Computed values

compound & symmetry & case & functional & remark & result \\
\hline
Zn$_{2}$SiO$_{4}$ phase IV & - & substitutional Mn on the Si site (MnSi) & r2SCAN, against HSE06's band edges & - & donor level below the CBM 2.28 eV; acceptor level above the VBM 3.49 eV; energy separation between the deepest defect level and the nearest band edge 2.28 eV \\
Mg$_{2}$SeS & P$\bar{4}$m2 & Co in an interstitial position (Co$_\text{i}$) & r2SCAN, against HSE06's band edges & - & donor level below the CBM 0.52 eV; energy separation between the deepest defect level and the nearest band edge 0.63 eV \\
HfTiO4 & P21212 & interstitial S & r2SCAN, against HSE06's band edges & - & donor level below the CBM 1.52 eV; acceptor level above the VBM 3.20 eV; energy separation between the deepest defect level and the nearest band edge 2.11 eV \\
CuIn$_{2}$AsS$_{2}$ & I$\bar{4}$m2 & Li in an interstitial position (Li$_\text{i}$) & a hydrogen-like model (on r2SCAN's band mass) & a hydrogen-like estimate & donor level below the CBM 0.01 eV; energy separation between the deepest defect level and the nearest band edge 0.01 eV \\
Cu2ZnSiSe2S2 & C2 & V on Cu's site & r2SCAN, against HSE06's band edges & - & donor level below the CBM 0.35 eV; energy separation between the deepest defect level and the nearest band edge 0.35 eV; defect emission peak energy 1.56 eV; classical capture barrier 4.12 eV \\
Cu$_{2}$HgSiTe$_{2}$Se$_{2}$ & C2 & N in an interstitial position (N$_\text{i}$) & r2SCAN+rVV10, against HSE06's band edges & - & donor level below the CBM 0.78 eV; acceptor level above the VBM 0.54 eV; energy separation between the deepest defect level and the nearest band edge 0.30 eV \\
Ta$_{3}$O$_{6}$N & Cm & substitutional Zr on the Ta site (ZrTa) & r2SCAN, against HSE06's band edges & - & donor level below the CBM 2.37 eV; energy separation between the deepest defect level and the nearest band edge 0.96 eV; dopant acceptor ionization energy E$_{A}$ − E$_{V}$ 0.96 eV \\
gallium aluminum oxide (GaAl$_{3}$O$_{6}$) & P$\bar{1}$ & Ga-on-Al antisite defect (GaAl) & r2SCAN, against HSE06's band edges & - & donor level below the CBM 5.04 eV; energy separation between the deepest defect level and the nearest band edge 0.72 eV \\
alpha-Mg$_{3}$Sb$_{2}$ & - & H in an interstitial position (H$_\text{i}$) & r2SCAN, against HSE06's band edges & - & donor level below the CBM 0.36 eV; energy separation between the deepest defect level and the nearest band edge 0.25 eV; acceptor level above the VBM 0.25 eV; H⁺ interstitial formation energy at the valence band edge 1.59 eV \\
SiSeS & P2$_{1}$/c & substitutional P on the Se site (PSe) & r2SCAN+rVV10, against HSE06's band edges & - & donor level below the CBM 2.80 eV; acceptor level above the VBM 1.80 eV; energy separation between the deepest defect level and the nearest band edge 1.80 eV \\
yttrium aluminum nitride (YAl$_{3}$N$_{4}$) & Cm & substitutional Zn on the Al site (ZnAl) & r2SCAN, against HSE06's band edges & - & donor level below the CBM 3.36 eV; acceptor level above the VBM 0.98 eV; energy separation between the deepest defect level and the nearest band edge 0.98 eV \\
M-type LuTaO4 & C2/c & interstitial Ta & r2SCAN, against HSE06's band edges & - & donor level below the CBM 1.29 eV; acceptor level above the VBM 4.63 eV; energy separation between the deepest defect level and the nearest band edge 2.84 eV \\
rock-salt ZnO & Fm$\bar{3}$m & native Zn interstitial (Zn$_\text{i}$) & a hydrogen-like model (on r2SCAN's band mass) & a hydrogen-like estimate & donor level below the CBM 0.01 eV; energy separation between the deepest defect level and the nearest band edge 0.02 eV \\
TiSiO$_{4}$ & F$\bar{4}$3m & substitutional Sb on the Si site (SbSi) & r2SCAN, against HSE06's band edges & - & donor level below the CBM 3.00 eV; acceptor level above the VBM 2.94 eV; energy separation between the deepest defect level and the nearest band edge 2.92 eV \\
brookite TiO2 & Pbca & interstitial Li & r2SCAN, against HSE06's band edges & - & donor level below the CBM 0.13 eV; energy separation between the deepest defect level and the nearest band edge 0.13 eV \\
AgIn$_{3}$Sb$_{2}$Te$_{2}$ & P$\bar{4}$m2 & Ni in an interstitial position (Ni$_\text{i}$) & r2SCAN+rVV10, against HSE06's band edges & - & donor level below the CBM 0.05 eV; energy separation between the deepest defect level and the nearest band edge 0.05 eV \\
beta-InSe & - & Ni in an interstitial position (Ni$_\text{i}$) & r2SCAN+rVV10, against HSE06's band edges & - & donor level below the CBM 0.91 eV; energy separation between the deepest defect level and the nearest band edge 0.29 eV \\
rutile SnO$_{2}$ & - & substitutional N on the O site (NO) & r2SCAN, against HSE06's band edges & - & donor level below the CBM 2.76 eV; acceptor level above the VBM 2.57 eV; energy separation between the deepest defect level and the nearest band edge 0.27 eV \\
Ag$_{3}$AsS$_{4}$ & Pmn2$_{1}$ & substitutional Hf on the As site (HfAs) & r2SCAN, against HSE06's band edges & - & donor level below the CBM 1.51 eV \\
magnesium cadmium telluride (Mg$_{3}$CdTe$_{4}$) & P$\bar{4}$3m & Ni in an interstitial position (Ni$_\text{i}$) & r2SCAN+rVV10, against HSE06's band edges & - & donor level below the CBM 1.03 eV; energy separation between the deepest defect level and the nearest band edge 1.03 eV \\
Bi12SnO20 & I23 & Cr on Bi's site & r2SCAN, against HSE06's band edges & - & donor level below the CBM 1.66 eV; acceptor level above the VBM 2.81 eV; energy separation between the deepest defect level and the nearest band edge 1.66 eV \\
bismuth indium sulfide (BiInS$_{3}$) & P2$_{1}$/m & substitutional Si on the Bi site (SiBi) & r2SCAN+rVV10, against HSE06's band edges & - & donor level below the CBM 0.29 eV; acceptor level above the VBM 1.68 eV; energy separation between the deepest defect level and the nearest band edge 0.29 eV \\
barium magnesium oxide (BaMg$_{2}$O$_{3}$) & Immm & Li in an interstitial position (Li$_\text{i}$) & a hydrogen-like model (on r2SCAN's band mass) & a hydrogen-like estimate & donor level below the CBM 0.03 eV; energy separation between the deepest defect level and the nearest band edge 0.03 eV \\
Sr5Ga6O14 & P21/c & interstitial F & r2SCAN, against HSE06's band edges & - & donor level below the CBM 3.16 eV; acceptor level above the VBM 1.60 eV; energy separation between the deepest defect level and the nearest band edge 1.60 eV \\